[SevenNet-l3i5 (machine-learned potential)] Mg8Cu2AlZn (P422), -1% uniaxial strain along [001] (remark: without LO-TO splitting): ω_max(Γ) = 300 cm^-1
[DFT-HSE06] CdZn₂HgSTe₃ (Amm2): electron effective mass = 0.12 m_e
[r2SCAN+rVV10] Mn2CoGe (F-43m), +4.5% shear strain between [110] and [001] (remark: doubtful: the run may have ended in a false, metastable or unconverged electronic or spin state): electronic DOS in a window of about ±0.2 eV centered on the Fermi energy = 0.530 states/eV per atom, mean Fermi velocity ⟨v_F⟩ = 3.935 10⁵ m/s, spin polarization P close to the Fermi level = -29.00 %, largest single-site spin moment (m_max) = 3.762 Bohr magnetons, energy difference ΔE with respect to the unstrained lattice = 6.097 meV per atom, shear stress σ_s = 3.415 GPa
[PBEsol+U] Mg₃Zn₂Se₅ (C2/m): theoretical band gap = 0.58 eV
[SCAN+rVV10] Sb₂SnSe₅ (P1): electron effective mass = 0.70 m_e
[LDA+U+SOC] GdScO₂ (R-3m), under an applied pressure of 8 GPa: total magnetic moment per atom = 1.74 μ_B/atom
[DFT-PBEsol] Sn₅Se₄Te (Immm): formation enthalpy = -0.41 eV atom⁻¹
[DFT (LDA)] LiTlCl2 (Cmcm): min. optical phonon freq. at Γ (imag. as negative) = -29.26 cm^-1
[r2SCAN+D3(BJ)-ATM] Hf₃SnO₈ (I-42m), under biaxial strain of +3.6% in the (001) plane: energy difference ΔE with respect to the unstrained lattice = 47.05 meV per atom, half-trace of the in-plane stress tensor (compression negative) = 17.81 GPa
[MVS] Co₄NiPtGa₆ (I4/mmm), under an applied pressure of 15 GPa: electronic DOS in a window of about ±0.4 eV centered on the Fermi energy = 0.389 states/eV per atom
[DFT-r2SCAN] cubic CaGeO₃ perovskite (remark: doubtful: two programs disagree under PBEsol): static ε_r = 38.2 [lab value: CaGeO3 (phase not stated): static permittivity 8.9 (ceramic, at 10 GHz)]
[SevenNet-0+D3(BJ) (machine-learned potential)] YSc₃Ga₂N₆ (P2/m): formation enthalpy = -1.40 eV atom⁻¹